Calculated properties

crystal	theory	remark	valence-band offset (MgGeAs2 minus ZnGeAs2) [eV]	conduction-band offset (MgGeAs2 minus ZnGeAs2) [eV]
tetragonal zinc germanium arsenide (100) covered by chalcopyrite magnesium germanium arsenide (100), coincidence cell 2	r²SCAN+rVV10	not checked against measurements	-0.41	0.22